Calculated properties

the reaction CH2OH* → CH2* + OH* on Al-terminated D023-ZrAl3(110)
functional: r²SCAN+rVV10//rev-vdW-DF2
remark: not checked against measurements
reaction energy for separately adsorbed reactants and products: -1.97 eV

6-cation-layer rutile (P42/mnm) TiO2(110) slab in vacuum, (2×1) slab cell, clean, 1 Be-for-Ti substitution and 1 V_O per 38 Å² surface unit cell, dopants at the slab centre
functional: r²SCAN on r²SCAN+rVV10 geometries
remark: not checked against measurements
solution energy (taking up wurtzite BeO and giving off rutile TiO2): 1.916 eV per Be
magnitude of the doping-induced change in the vacuum-level step: 0.10 eV

HCOOH* → COOH* + H* on acac-precovered Ir(111) (1.9 acac/nm²), 1.61 nm² cell, acac: acetylacetonate
functional: RPBE//rev-vdW-DF2
remark: not checked against measurements
reaction energy for separately adsorbed reactants and products: -0.77 eV

MgO [Fm-3m], Pt on Mg's site, net spin 1 μB at charge -1 and 0 μB at charge -2
functional: DD-r²SCAN
mass-weighted displacement ΔQ between charge states -1 and -2: 12.78 amu^½ Å
largest shift in atomic position between the relaxed -1 and -2 charge states: 0.85 angstrom

amorphous In-Ga-Zn-O (In:Ga:Zn = 2:3:1), H atom (of a hydroxyl; nearest O at 0.971 and 2.51 Å; its O has Ga at 1.93 Å (which has 4 O), Ga at 2.17 Å (5 O)) at interstitial H (charge +1; as a hydroxyl; nearest metals Ga at 2.4 Å, Ga at 2.7 Å, Ga at 2.7 Å, Ga at 3.4 Å and In at 3.5 Å)
functional: r2SCAN meta-GGA
remark: such values missed their lab check, which had only other elements; a learned potential made the glass
quadrupolar coupling C_Q(²H): 0.285 MHz
η (EFG): 0.04

cubic HfN [Fm-3m], Sc diffusion by exchange with a vacancy, Hf-site substitutional–vacancy pair, vacancy also on the Hf site
functional: RPBE on r²SCAN geometries
remark: not checked against measurements
solute–vacancy binding energy (positive = attractive): 0.00 eV

amorphous In-Ga oxide (In:Ga = 2:1), O atom (neighbours In at 2.07 Å (which has 5 O), In at 2.15 Å (6 O), In at 2.33 Å (7 O), In at 2.38 Å (7 O); 3.71 Å from the defect) at an O vacancy holding one H (charge 0; as H on metal; the missing O was bonded to 2 In and 2 Ga; nearest metals In at 1.8 Å, Ga at 2.1 Å, In at 2.5 Å, Ga at 2.9 Å and In at 3.0 Å)
functional: HSE06 on r²SCAN geometries
remark: a learned potential made the glass; it may ionize in a larger cell; this form is never the stable one in HSE06
integrated s spin density within the atom's PAW sphere: 0.003 electrons
atomic p spin population (PAW sphere): 0.045 electrons

monoclinic ZrO2 [P2_1/c], Tc atom occupying a Zr lattice site (Tc(Zr)), charge +2, spin 1/2, about C1 symmetry, nucleus: O with 1 Tc at 1.99 Å and 3 Zr at 2.24 to 2.44 Å, 1.99 Å from the atom with the most spin
functional: HSE06 hybrid DFT
¹⁷O principal hyperfine coupling constant (smallest in magnitude): 4.82 MHz
oxygen-17 hyperfine interaction tensor eigenvalue with the middle absolute value: 10.1 MHz
¹⁷O principal hyperfine coupling constant (largest in magnitude): -22.2 MHz
A_iso^core(¹⁷O): 4.61 MHz

amorphous In-Ga-Zn-O (In:Ga:Zn = 1:2:1), O atom (of a hydroxyl; neighbours Ga at 1.96 Å (which has 5 O), Ga at 2.22 Å (5 O), In at 2.29 Å (4 O); H at 0.972 Å; 0.97 Å from the defect) at interstitial H (charge -1; as a hydroxyl; nearest metals Ga at 2.5 Å, Ga at 2.5 Å, Ga at 2.8 Å, In at 2.8 Å and In at 3.0 Å)
functional: HSE06 ΔSCF on r²SCAN geometries
remark: a learned potential made the glass; it may ionize in a larger cell; metals trap two of the electrons, and in HSE06 such forms are almost never as stable as charge +1; includes a lasting rearrangement of the glass; without the cell's charged background, about 0.2 eV higher per unit of positive charge
O 1s core-level shift (CLS) from the mean O binding energy in the pristine film: 1.63 eV

bare monoclinic HfO2(001), surface O atom (bonded to 2 Hf, and to Si of the adsorbate; 0.1 Å above the adsorbate-free surface's top heavy atom) beside reacted SiHMe3 (split into C3H9Si (on Hf and O) and H (on Hf)), coverage 0.95 per nm²
functional: r²SCAN ΔSCF on r²SCAN+rVV10 geometries
remark: its lab check passed, but had no case like this; the surface is metastable, as it has a lower form; other products may be lower
binding energy Eb of the oxygen 1s level with respect to the vacuum level of the surface without adsorbates (calibrated to one measured line): 536.98 eV
O 1s core-level shift with respect to the substrate line: 0.93 eV
ΔBE_initial(O 1s) vs. substrate peak: 0.39 eV
O 1s final-state shift vs. the substrate line: 0.54 eV

superlattice of alternating (111) layers of perovskite CaTiO3 and CaZrO3, cation planes per layer: 1/1, stress: 0, space group: P21/c, axes: pseudocubic, a ≤ b ≤ c
functional: PBEsol on r²SCAN+rVV10 geometries
remark: not checked against measurements
average a-axis dynamical effective charge of calcium: 2.38 e
average Z*bb(Ca): 2.45 e
mean calcium Born dynamical charge along c: 2.45 e
average a-axis dynamical effective charge of zirconium: 6.24 e
average Z*bb(Zr): 6.27 e
mean zirconium Born dynamical charge along c: 6.27 e

single adsorbed Pd atom on θ-TaN(0001) bearing a full NH layer at the next N positions
functional: transition-state theory on rev-vdW-DF2
remark: the same calculation in r2SCAN+rVV10 missed its lab check on barriers; an idealized termination
single-path hopping rate in the most favorable direction at 25 °C: 3.4e+10 s⁻¹

4H-polytype SiC(0001) otherwise covered by H, reaction SiCl4(g) → SiCl3* + Cl* (dissociative adsorption) at two neighbouring top atoms (bare Si and bare Si), surface supercell of 0.98 nm²
functional: r²SCAN+rVV10
remark: not checked against measurements; its electronic state is in doubt
energy of the product relative to the separated reactants: -2.66 eV

sapphire (Al2O3), Be atom occupying an Al lattice site (Be(Al)), charge -1, C3 symmetry, atom: the defect's Be, with 3 O as neighbours
functional: r2SCAN meta-GGA
on-site IFC along the stiffest principal axis (rest of the lattice fixed): 16.4 eV/Å²
second-largest eigenvalue of the single-atom Hessian (all other atoms frozen): 16.3 eV/Å²
on-site IFC (softest axis, other atoms fixed): 4.71 eV/Å²

SiHI2 adsorbed on Si-terminated Mo3Si(110) precovered with 5.9 I per nm², A = 1.35 nm²
functional: rev-vdW-DF2
remark: the layer rearranges into a higher form than its reference, and a lower one may exist
shortest Si–Mo bond length between adsorbate and surface: 2.50 angstrom
d_min(Si_ads-Si_surf): 2.69 angstrom
shortest H–Mo bond length between adsorbate and surface: 1.84 angstrom
shortest I–Si bond length between adsorbate and surface: 3.08 angstrom
max. I-Si bond length (adsorbate): 2.56 angstrom
Si-H bond length of the adsorbed species: 1.64 angstrom

reaction Ti(N(CH3)2)2Cl2* → Ti(CH3NCH2)(N(CH3)2)Cl2* + H* on Al-terminated Al3Ti(110) precovered with 2.9 N(CH3)2 per nm², A = 1.4 nm²
functional: optB88-vdW//rev-vdW-DF2
remark: the same calculation in rev-vdW-DF2 missed its lab check on clean surfaces' barriers; the program warned about an electronic state; the layer rearranges into a higher form than its reference, and a lower one may exist
apparent activation barrier, referenced to the gas-phase reactant: 0.47 eV
change in apparent activation energy relative to the clean surface, both measured from the gas phase: 1.03 eV

formation of SiH3* and Cl* from SiH3Cl* on the Ni/Si-terminated NiSi(111) slab with PF3 preadsorbed at a surface density of 2.6 nm⁻², A = 1.16 nm²
functional: r²SCAN+rVV10//rev-vdW-DF2
remark: the same calculation in rev-vdW-DF2 missed its lab check on clean surfaces' barriers; any barrier to entering the layer is left out
apparent activation barrier, referenced to the gas-phase reactant: 0.19 eV

C diffusion along the symmetrical [1-10] tilt boundary (Σ = 3, (111) boundary plane) in face-centred cubic Cu
functional: RPBE
remark: the same calculation in r2SCAN missed its lab check
E_segr vs the solute in its ground-state site in bulk Cu (<0 = bound): -0.03 eV

Mg diffusion in Mo (bulk)
functional: RPBE
remark: the same calculation in r2SCAN missed its lab check
Em of the Mg–vacancy complex on Mo sites: 1.25 eV

bilayer of α-In2Se3-type Al2Te3 (fourfold side up) on α-In2Se3-type Al2Te3 (fourfold side down) sliding from AbBcA BcAaB to AbBcA CaBbC stacking, anion positions in capital letters, lowest atomic plane first
functional: DFT-LDA
remark: not checked against measurements; the LDA lacks long-range dispersion
interlayer binding energy (in AbBcA BcAaB stacking): 11.13 meV/Å²

β-Si3N4(0001) with surface densities of 6.0 nm⁻² for NH2 and 6.0 nm⁻² for NH, band of the rock of CH3 bonded to C (mixed with the C-C stretch of CH3 bonded to C; 2 modes per cell) at the reacting site after the step N-H* + Ru(EtCp)(dmpd) → N-Ru(EtCp)* + Hdmpd (dmpd = 2,4-dimethylpentadienyl), simulation cell of 1.5 nm²
functional: DFT (PBEsol)
remark: not checked against measurements; the product may have lower forms; rough, from few k-points
total in-plane IR intensity per cell (both components added): 1.7 km/mol

amorphous indium gallium oxide with an atomic In:Ga ratio of 1:2, O atom (bonded to 1 In and 2 Ga; 3.19 Å from the defect) at interstitial H (charge -1; as a hydroxyl; nearest metals Ga at 2.5 Å, In at 2.7 Å, Ga at 2.8 Å, Ga at 3.0 Å and In at 3.1 Å)
functional: LAK on r²SCAN geometries
remark: such values missed their lab check; a learned potential made the glass; metals trap two of the electrons, and in HSE06 such forms are almost never as stable as charge +1
C_Q(¹⁷O): 4.23 MHz

the reaction Al(C2H5)3I* + Cu* → Al(C2H5)2I* + Cu(C2H5)* on Al/Cu-terminated θ-CuAl2(101)
functional: harmonic transition-state theory on optB88-vdW//rev-vdW-DF2
remark: the same calculation in rev-vdW-DF2 missed its lab check on barriers; a lower path, on which other bonds change too, may exist; only an estimate, as no saddle converged
log10(kf/s⁻¹) at 200 °C, per site at unit coverages: 6.2
log10(kf/s⁻¹) at 300 °C, per site at unit coverages: 7.3
log10(kf/s⁻¹) at 400 °C, per site at unit coverages: 8.1

α-cristobalite SiO2(101) with OSiMe3 and OH coverages of 2.4 and 2.4 nm⁻², F atom (bonded to Ti; one of 4 alike) of intact adsorbed TiF4, at a coverage of 0.61/nm²
functional: r²SCAN on r²SCAN+rVV10 geometries
remark: one of several forms of this termination
ground-state Bader charge of F: -0.63 e
Q_Bader of F (final state, incl. core-hole charge): 0.04 e
Bader electron gain ΔN of the adsorbate in response to core ionization (overestimates the transferred charge): 0.13
initial-state F 1s CLS range over like atoms (max − min): 0.18 eV